Calculated properties

Hf5Co2Au (I4/mcm), neutral Hf-on-Co antisite, 32-atom cell by r²SCAN => density of states within about 0.4 eV of the Fermi level 0.842 states/eV per atom
Ag4Pd4CaSr3 (#25) by GGA-PBEsol => density of states within about 0.4 eV of the Fermi level 0.333 states/eV per atom, shear modulus (Hill average) 32.11 GPa, Young's modulus (Hill average) 84.82 GPa, highest zone-centre vibration of the computed cell 213.1 cm⁻¹, energy of mixing from CaPdAg and SrPdAg in the Imma structure 1.613 meV/atom, Poisson's ratio (Hill average) 0.321
Zn2Ag5Ca2 (#123) by r2SCAN+SOC => density of states within about 0.4 eV of the Fermi level 0.367 states/eV per atom
GaZn3Nb2 (#166), neutral Zn vacancy defect, 24 atoms/cell by rMS-RPBEl => density of states within about 0.4 eV of the Fermi level 0.522 states/eV per atom
SnIr (#164), Ir-site Ge, 1-in-18 replacement by GGA-PBEsol => density of states within about 0.4 eV of the Fermi level 0.470 states/eV per atom
Te (#221), In substitutional, 1-in-64 replacement by r²SCAN => density of states within about 0.4 eV of the Fermi level 0.566 states/eV per atom
Ge4Bi3InTe10 (#6), neutral Ge vacancy defect (site 2 of 4), 36 atoms/cell by r2SCAN+rVV10 => density of states within about 0.4 eV of the Fermi level 0.268 states/eV per atom
Al3CuMg3Ge2 (#189) by GGA-PBEsol => density of states within about 0.4 eV of the Fermi level 0.280 states/eV per atom
V2HfP (#63), neutral P vacancy defect, 24 atoms/cell by GGA-PBEsol => density of states within about 0.4 eV of the Fermi level 0.770 states/eV per atom
CuNb3 (#129), neutral Nb vacancy defect (next to 1 Cu and 13 Nb), 32 atoms/cell by r²SCAN => density of states within about 0.4 eV of the Fermi level 0.854 states/eV per atom
Ni7AgB4 (Imma), middle pair by SCAN+rVV10 => density of states within about 0.4 eV of the Fermi level 0.565 states/eV per atom
BaSi2 (#191), Si-site Ni, 1-in-24 replacement by LDA => density of states within about 0.4 eV of the Fermi level 0.487 states/eV per atom